Calculated properties

Calculations on cubic AlRbCs₂F₆ (space group Fm-3m, cubic) with PBEsol (remark: without LO-TO splitting) yield a highest zone-center phonon frequency of 547 cm⁻¹.
With PET-OMAD-S (machine-learned potential), we obtain for HfZrN2 (space group Pmma) a lowest optical phonon at the zone centre (negative if imaginary) of 122.4 cm⁻¹.
With HSE06, we obtain for NiSi2 (space group Pnnm) (remark: without LO-TO splitting) a highest zone-center phonon frequency of 439 cm⁻¹.
With revTPSS, we obtain for tetragonal SnPdMg₄ (space group I422, tetragonal) a computed band gap of 0.00 eV.